Computed values

r2SCAN+SOC predicts that a neutral Pd-on-Nb antisite (8-fold site) in Nb8Pd (space group I4/mmm) (27-atom cell) has a density of states within about 0.4 eV of the Fermi level of 0.934 states/eV per atom.

hybrid DFT (HSE06) gives AlFeLa2O6 (space group #12) (remark: not the ground state) a calculated widest gap near the Fermi level of 3.614 eV, a calculated gap between filled and empty levels of 3.614 eV and a largest spin moment on one atom of 4.154 μB.

DFT (r2SCAN) predicts that a neutral Mo-on-Pt antisite in MoCo4Pt (space group F-43m) (24-atom cell) has a density of states within about 0.4 eV of the Fermi level of 0.926 states/eV per atom, a spin polarisation near the Fermi level of -44.17 %, a net spin moment of the cell of 27.7 μB and a largest spin moment on one atom of 1.863 μB.

r2SCAN+rVV10 gives PdSrTe (space group #109) an energy of formation of -1.26 eV/atom.

PET-OMAD-S (machine-learned potential) gives AgAu2CaZn2 (space group #164) a lowest optical phonon at the zone centre (negative if imaginary) of 57.61 cm⁻¹.

EV93 predicts that the NaPoSe2(101) surface (space group #141) (slab thickness = 16.0 Å) has a work function of 3.69 eV.

PBEsol+SOC gives the neutral aluminum vacancy (site 3 of 4) in Al4Ga2InN7 (space group #160) (42 atoms per supercell) (remark: doubtful: the moment doesn't fit the electron count, so bands are partly filled on this k-mesh) a net spin moment of the cell of 2.75 μB, a largest spin moment on one atom of 0.434 μB and a largest orbital moment on one atom, in size of 0.001 μB.

hybrid DFT (HSE06) gives the neutral silicon vacancy (site 3 of 3) in GeSi4Sn3 (space group #25) (32 atoms per supercell) a density of states within about 0.4 eV of the Fermi level of 0.208 states/eV per atom.

hybrid DFT (HSE06) predicts that substitutional lead on the antimony site (3-fold site) in a sheet of Sb2Sc2Se3Te3 (12.5% Pb doping) (remark: doubtful) has a work function of 5.22 eV.

DFT (LDA) predicts that the CrB-type strontium monogermanide(001) surface (slab thickness = 18.6 Å) has a density of states within about 0.2 eV of the Fermi level of 0.268 states/eV per atom.

DFT-PBEsol gives Mo2Cr (space group P-3m1) a volume of 14.1 Å³/atom.

DFT-PBEsol predicts that SrCaCo4B4 (space group F222) has an energy of formation of -0.33 eV/atom.

DFT (r2SCAN) gives Hg2O3Zn (space group #36) an energy of formation of -0.70 eV/atom.

DFT (LDA) predicts that neutral cobalt on the ruthenium site (site 2 of 3) in Ca2CoGe4Ru3 (space group #115) (30 atoms per supercell) has a density of states within about 0.4 eV of the Fermi level of 0.570 states/eV per atom.

HSE03 gives the CuIrTi4(110) surface (space group #123) (slab thickness = 6.4 Å) a density of states within about 0.2 eV of the Fermi level of 0.790 states/eV per atom.

DFT-PBEsol gives substitutional iron on the gallium site (site 2 of 5) in Al3Ga5N7P (space group #156) (6.67% Fe doping) (remark: doubtful: the moment doesn't fit the electron count, so bands are partly filled on this k-mesh) a net spin moment of the cell of 4.208 μB and a largest spin moment on one atom of 3.378 μB.